transition-state theory on ωB97M-V//r2SCAN+rVV10 predicts that the reaction O-H* + Hf(MeCp)2Me2 → O-Hf(MeCp)2Me* + CH4 (Hf(MeCp)2Me2 = dimethylbis(methylcyclopentadienyl)hafnium) at a full inhibitor layer of bis(dimethylamino)dimethylsilane (bound by SiMe2(NMe2)2 + H* → SiC4H12N* + C2H7N; 2.1 per nm²), less one molecule per cell, on amorphous SiO2 with 4.1 OH/nm² (10 Pa gas pressure, 1.45 nm² cell) (remark: not checked against measurements; one patch of a glass that a learned potential made; the reference layer relaxed to a lower form; the slab has a lower form; with estimated vibrations) has a common logarithm of the net per-site reaction rate in s⁻¹ at 150 °C, competition from other reactions ignored of -1.8, a common logarithm of the net per-site reaction rate in s⁻¹ at 250 °C, competition from other reactions ignored of -2.0 and a common logarithm of the net per-site reaction rate in s⁻¹ at 350 °C, competition from other reactions ignored of -2.1.